Compound; Symmetry; Theory; Calculated E_g^dir [eV]; Bandgap calculated with spin–orbit coupling (SOC) [eV]
OSbSe; C2/m, monoclinic; DFT-HSE06; 1.56; 1.01